{"formula": "fcc Cu Σ19(331)[1-10] STGB containing a solute Co atom", "case": "Cu-site substitution at the site of greatest compression, GB area per solute 1.11 nm²", "xc": "r2SCAN", "remark": "this method missed its lab check", "segregation energy from a substitutional site in bulk Cu (negative if bound) [eV]": 0.03}
{"formula": "gaseous MoO2Cl2(OMe2)", "case": "name: dichloro(dimethyl ether)dioxomolybdenum", "xc": "binary-encounter-Bethe (BEB) theory on Hartree-Fock orbitals with an ωB97M-V threshold", "remark": "not checked against measurements; Hartree-Fock's electronic state may differ from DFT's", "electron-impact ionization rate coefficient (Maxwellian electrons, kT = 2 eV) [m³/s]": 1.7e-16, "electron-impact ionization rate coefficient (Maxwellian electrons, kT = 3 eV) [m³/s]": 1.9e-15, "electron-impact ionization rate coefficient (Maxwellian electrons, kT = 5 eV) [m³/s]": 1.7e-14, "electron-impact ionization rate coefficient (Maxwellian electrons, kT = 10 eV) [m³/s]": 1e-13}
{"formula": "CrB-type NbB", "sg": "Cmcm", "case": "(110) top surface, current along [001], single crystal with fully diffuse surfaces", "xc": "r2SCAN + a Boltzmann size-effect model", "remark": "not checked against measurements; its bulk resistivity comes from a calculation that missed its lab check", "thin-film resistivity at 295 K (5 nm thick) [μΩ cm]": 20.1, "thin-film resistivity at 295 K (10 nm thick) [μΩ cm]": 14.5, "thin-film resistivity at 295 K (20 nm thick) [μΩ cm]": 11.3}
{"formula": "ZB Al0.67Sc0.33N:Mg (Mg on 12.5% of cation sites, compensating V_N on 4.17% of N sites)", "case": "zero pressure, one Al26Sc16Mg6N46 SQS", "xc": "LDA", "remark": "not checked against measurements", "lattice constant a [Å]": 4.557}